First-principles data

Crystal  Space group  Theory  Average distance from the I site to its 4 nearest neighbors [Å]
GeH2I2  C2/m  r2SCAN+rVV10  3.075